DFT results

Within LAK on r2SCAN geometries, an O atom (bonded to 2 In and 1 Ga; 2.89 Å from the defect) at interstitial H (charge -1; as a hydroxyl; nearest metals Zn at 2.5 Å, Ga at 2.6 Å, Zn at 2.6 Å, Ga at 2.8 Å and In at 2.8 Å) in a-InGaZnO4 obtained at a quenching rate of 270 K ps⁻¹ (remark: such values missed their lab check; a learned potential made the glass; it may ionize in a larger cell; metals trap two of the electrons, and in HSE06 such forms are almost never as stable as charge +1) is found to have an electric quadrupole coupling constant C_Q of the O-17 nucleus of 3.35 MHz.

oxygen-deficient Al-doped rutile TiO2 (2 Ti-site Al and 1 O vacancy in 8 f.u.) (most energetically favorable configuration examined, (001) film with -1% biaxial misfit strain, symmetry Cm, ideal rutile parent-cell axes a ≤ b, constant-strain monodomain response at 0 K) was studied in LDA (remark: the same calculation in r2SCAN+rVV10 missed its lab check; undoped rutile TiO2 comes out much too soft), where its minimum principal static relative permittivity equals 27.5, its intermediate principal static dielectric constant equals 38.4 and its static dielectric constant κ along the highest-permittivity principal axis equals 64.9.

Within HISS, a Si dangling bond (backed by two N and one O) with added F near the interface of Si4O5N2 on Si(001) (4.1 Å into the amorphous Si4O5N2 from interface 1) (remark: one site in one model; the site was built around H, so may be tight; a lower structure may be missing; not checked against measurements) is found to have a binding energy of F relative to a free F atom (positive if bound), charge state 0 before and after binding of 5.60 eV, an energy required to remove F as a free atom with EF at the top of the Si valence band of 5.55 eV, a binding energy referenced to a single F atom in vacuum (Fermi level midway between the Si VBM and CBM, positive for exothermic binding) of 5.60 eV and an energy gained on binding a free fluorine atom when the Fermi level lies at the conduction band minimum of silicon of 5.60 eV.

Within transition-state theory on r2SCAN-D4//PBE0-D3(BJ), the gas-phase reaction Rh(C5Me5)(CO)2 + NH3 → Rh(NH2)(CO)2 + C5Me5H (remark: not checked against measurements; the saddle lies below the separated products; the barrier from the reactants' complex may be much higher) is found to have a log10 of the effective first-order rate constant in s⁻¹ for 100 Pa of coreactant at 200 °C of -12.0, a log10 of the effective first-order rate constant in s⁻¹ for 100 Pa of coreactant at 300 °C of -9.5 and a log10 of the effective first-order rate constant in s⁻¹ for 100 Pa of coreactant at 400 °C of -7.8.

the gas-phase reaction AgCl(NCMe) → AgCl + MeCN (NCMe: acetonitrile) was studied in ωB97M-V//PBE0-D3(BJ) (remark: not checked against measurements), where its BDE at 298 K equals 106.4 kJ/mol, its ΔG_rxn at 298 K and 1 bar equals 65 kJ/mol, its ΔG_rxn at 500 K and 1 bar equals 34 kJ/mol and its ΔG_rxn at 700 K and 1 bar equals 5 kJ/mol.

Within r2SCAN, Cl segregated at the Σ5 (210)[001] symmetric tilt grain boundary in fcc Rh (most compressed Rh substitutional site, solute coverage 1/0.81 nm⁻²) (remark: this method missed its lab check) is found to have a segregation energy relative to a substitutional site in bulk Rh (negative = favorable segregation) of -0.53 eV.

A Li interstitial in monoclinic HfO2 (spin-polarized, total moment 1 μB at charge state 0 and 0 μB at charge state -1) was studied in HISS (remark: one charge is never the lowest (negative U); such values missed their lab check), where its E_opt (vertical), electron photoionization to the conduction band from charge -1 equals 1.35 eV.

Within ωB97M-V/SMD//B3LYP-D4, F⁻ attack on the germanium model cluster GeH2F-GeH3 with Ge–Ge bond rupture in aqueous solution (with 3 extra explicit water molecules and 1 M etchant, via an associative route other than the lowest route identified) (remark: this method missed its lab check; rough, as a constrained structure stands in for a saddle; ωB97M-V's barriers for Ge and SiGe are far above those from measured etch rates) is found to have a Gibbs energy of activation at 25 °C taken as the largest increase from the reactants or any preceding minimum of 127.0 kJ/mol.